Benchmark for La3Ni4P4O2 (I4/mmm)

### Band gap
| source | value | notes |
|---|---|---|
| GGA-PBEsol | 0.00 eV | calculated |
| r²SCAN | 0.00 eV | calculated |
| lab | 0 eV | a metal, no gap |